Calculated properties

Calculations on NbBS (P-3m1) with r²SCAN+rVV10 yield a mean imaginary dielectric constant ε₂ due to interband transitions at wavelengths of 800 to 2500 nm of 19. With r²SCAN+U, we obtain for SmCu3Fe4O12 (Im-3) an asymmetry parameter η of the Fe EFG tensor of 0.00, a principal EFG component Vzz at the O site of 8.34 ×10²¹ V/m², an asymmetry parameter η of the O EFG tensor of 0.99, an absolute value of eQV_zz/h at the oxygen nucleus of 5.16 MHz and a highest pure quadrupole resonance frequency of oxygen of 1.37 MHz. Calculations on C11H14ClN3O3S (P-1) with r²SCAN+rVV10 yield an energy spacing of the two uppermost valence bands of 0.44 eV. With DFT-r2SCAN, we obtain for BiScO4 (P2/c) a n(Bi 6s) per atom summed over filled states of 1.0, a band center ε_6s − E_VBM of occupied Bi states of -8.59 eV, a n(Bi 6p) per atom summed over filled states of 1.1, a band center ε_6p − E_VBM of occupied Bi states of -3.89 eV, a n(Sc 3d) per atom summed over filled states of 1.1 and a band center ε_3d − E_VBM of occupied Sc states of -2.33 eV. With DFT-r2SCAN, we obtain for MgRhAl4 (Pmma) a bulk modulus B of 94 GPa. With DFT-r2SCAN, we obtain for the 121Sb Mössbauer effect in hexagonal YbCuSb (P63/mmc) a Sb isomer shift δ (vs. InSb) of 2.28 mm/s, a signed quadrupole coupling constant (QCC) of Sb of 3.22 mm/s, a principal EFG component Vzz at the Sb site of -7.35 ×10²¹ V/m² and an asymmetry parameter η of the Sb EFG tensor of 0.00. Calculations on MnS2 (C2/m) with r²SCAN+rVV10 yield an effective mass of electrons of 1.10 mₑ. Calculations on monoclinic La6GeTe5 (C2/m) with r²SCAN+rVV10 yield an EF-referenced center of mass of the occupied Ge 4p partial DOS of -1.70 eV, a n(Te 5s) per atom summed over filled states of 1.6, an EF-referenced center of mass of the occupied Te 5s partial DOS of -12.12 eV, a n(Te 5p) per atom summed over filled states of 4.4 and an EF-referenced center of mass of the occupied Te 5p partial DOS of -3.86 eV.